Computed values

Calculations on cubic Pt7Pb [Fm-3m] with GFN1-xTB (tight binding) yield a volume of 18 A^3/atom. Calculations on orthorhombic AgZn2GaO4 [Ama2] with SevenNet-0 (machine-learned potential) yield a vt (polycrystal) of 2.197 km s⁻¹ and a Debye temperature ΘD from the average sound velocity of 312.1 K.